First-principles data

4H-SiC [P63mc], vanadium (V, which isn't a vacancy) on Si's site next to a vacancy of Si, in its lowest form at each charge / DFT-HSE06 (remark: the spin is unsure; not checked against measurements) / lowest principal value of the force dipole tensor at defect charge q = -2, Fermi level at the top of the valence band (positive when it dilates the crystal): 4.3 eV / elastic dipole tensor, middle principal component, q = -2, E_F at VBM, positive if the defect expands the lattice: 6.0 eV / highest elastic dipole principal value for the defect with charge -2, Fermi level at the top of the valence band (expansion positive): 9.7 eV
outward diffusion of Si at the Al-terminated θ-CuAl2(001) surface, 1.4 Si atoms/nm², from its most stable site 2.15 to 5 Å deep to that on the surface / r2SCAN+rVV10 on rescaled rev-vdW-DF2 geometries (remark: not checked against measurements; metastable, as a structure with a displaced host atom lies lower; a lower minimum on the inner side makes the barrier from there higher; the saddle leads to a state with a displaced host atom; not the effective barrier, as the route passes a lower minimum that would trap the atom) / transition-state energy relative to the initial state, excluding zero-point energy: 0.12 eV
(101) face of alpha-cristobalite SiO2 carrying 4.9 hydroxyls per square nanometre as single silanols, Sb atom (in ClHOSb; bonded to O and Cl, and to O of the surface) of the adsorbed product of the step O-SbCl2* + H2O → O-SbCl(OH)* + HCl (earlier: SbCl3 binds at O-H and loses Cl as HCl), adsorbed at a surface density of 0.61 × 10¹⁴ per cm² / r2SCAN on r2SCAN+rVV10 geometries (remark: the product may have lower forms; less sure, as electrons probably drifted into a level that the hole pulls down) / Sb Bader charge (core-hole state, incl. hole charge): 2.23 e / Bader electron gain ΔN of the adsorbate in response to core ionization (overestimates the transferred charge): 0.24
non-crystalline InGaZnO4 formed by cooling at 270 kelvin per picosecond, In atom (neighbours O at 2.07, 2.13, 2.15, 2.17 and 2.17 Å; nearest metal Ga at 3.08 Å; 3.81 Å from the defect) at interstitial H (charge +1; as a hydroxyl; nearest metals Zn at 2.6 Å, In at 2.6 Å, In at 2.7 Å, Zn at 2.9 Å and Ga at 3.2 Å) / LAK ΔSCF on r2SCAN geometries (remark: not checked against measurements; a learned potential made the glass; includes a lasting rearrangement of the glass; without the cell's charged background, about 0.2 eV higher per unit of positive charge) / In 3d core-level shift (CLS) from the mean In binding energy in the pristine film: 0.36 eV
tetragonal (P42/nmc) HfO2 with In on 6.25% of the cation sites and compensating vacancies on 1.56% of the O sites, clamped to the polar phase's (001) plane at 0% biaxial strain, in its own lowest orientation, one quasi-random Hf30In2O63 cell / DFT-r2SCAN (remark: the same calculation in r2SCAN+rVV10 missed its lab check; the tetragonal cell is distorted, and is tetragonal only on average) / ΔE relative to the polar Pca2_1 film: 52.9 meV per formula unit
adsorbate-free Co (0001) facet, surface Co atom (bonded to 9 Co, and to F of the adsorbate; 0.1 Å above the adsorbate-free surface's top heavy atom; one of 3 alike) beside reacted CF2 (split into CF (on Co) and F (on Co)), adsorbed at a surface density of 1.19 × 10¹⁴ per cm² / PBEsol ΔSCF on r2SCAN+rVV10 geometries (remark: its lab check passed, but had no case like this; other products may be lower; about the mean of a spin-split line) / cobalt 2p3/2 core-electron binding energy shift (ΔCEBE) from the same level in the substrate: -0.18 eV
amorphous In-Ga-Zn oxide (In:Ga:Zn = 5:1:6), In atom (bonded to 5 O; 3.27 Å from the defect) at interstitial H (charge -1; as H on metal; nearest metals Zn at 1.6 Å, In at 2.0 Å, In at 3.3 Å, In at 3.3 Å and Zn at 3.4 Å) / DFT-r2SCAN (remark: such values missed their lab check, which had only other elements; a learned potential made the glass; usually not the lowest form at this charge) / C_Q (e²qQ/h) of ¹¹⁵In: -204 MHz / asymmetry η_Q of the quadrupole coupling tensor: 0.11
bare tetragonal SrTiO3(001), TiO2-ended, ordered monolayer of the sulfonic acid C4H10O3S (R-SO3H → RSO3* + H*, R = butyl, H* on a surface anion), coverage 3.3 molecules nm⁻², 1 per surface cell / optB88-vdW on rev-vdW-DF2 geometries (remark: this kind of calculation missed its lab check; such changes were mostly too negative) / work function shift ΔΦ on coating (vacuum-level step, excluding band bending): 0.58 eV